First-principles data

## TiGaCl6 (R-3)
LDA results
C33: 93.92 GPa
C44: 37.64 GPa
Voigt-Reuss-Hill Poisson ratio ν_VRH: 0.224
polycrystalline longitudinal sound velocity: 5.024 km/s
polycrystalline shear wave velocity: 2.996 km/s
Debye temperature ΘD from the average sound velocity: 363.0 K

## La2CoNiCu2Si4 (P4mm), (110) plane strained biaxially by +1.5%
PBEsol results
reflectance at 589 nm: 47.32 %
refractive index at a wavelength of 589 nm: 2.525
extinction coefficient at 589 nm: 2.597
refractive index at a wavelength of 193 nm: 1.718
extinction coefficient at 193 nm: 2.305

## GeH3Cl (Cmc21), at 3 GPa
rev-vdW-DF2 results
volume: 13.1 Å3/atom

## TiCoPtZn (I-4m2)
MACE-MPA-0 (machine-learned potential) results
volume: 13.8 Å3/atom

## PbMgSe2 (P4/mmm), P-1 order with 67% unlike pairs
r²SCAN results
density: 6.310 g/cc
average distance from each atom to its closest neighbor: 2.944 Å
a-axis lattice constant: 4.172 Å
lattice constant c: 5.887 Å

## Sr2CaAsPO8 (R3m)
MACE-MPA-0 (machine-learned potential) results
volume: 13.5 Å3/atom

## CuTeBiSe (R3m)
PBEsol results
formation energy from the elements: 0.00 eV atom⁻¹

## MnCoPd2Ni8 (P-1), (001) plane strained biaxially by +0.8%
PBEsol results
net spin moment: 0.90 μB per atom

## RhPt3Pd2 (P4/mmm)
r²SCAN results
a-axis lattice constant: 2.764 Å
lattice constant c: 11.72 Å
density: 16.71 g/cc
average distance from each atom to its closest neighbor: 2.741 Å

## NaErTe2 (R-3m)
HSE06 results
calculated bandgap: 0.00 eV

## Fe6SnGe (P4/mmm)
GAM results
formation energy from the elements: -0.10 eV atom⁻¹

## NaBaAgHfS4 (P-421m)
r²SCAN results
harmonic mean of the directional hole effective masses: 1.808 mₑ
total-energy difference E − E(ordered I-4): 6.727 meV/atom

## N-Nb2O5, (001) plane strained biaxially by -2.4%
PBEsol results
remark: doubtful: the cell isn't fully relaxed
strain energy: 19.94 meV/atom
mean in-plane stress σ∥ (positive = tensile): -9.402 GPa

## NbMo2Te6 (C2/m)
SevenNet-l3i5 (machine-learned potential) results
remark: doubtful: it includes the strain energy of another functional's geometry
formation energy from the elements: -0.29 eV atom⁻¹

## Ca2LaCuSe4 (Cmmm)
HSE06 results
calculated bandgap: 2.16 eV

## PtZr3S6Se2 (R-3m), -1.6% axial strain in the [0001] direction
r2SCAN50 results
calculated bandgap: 3.17 eV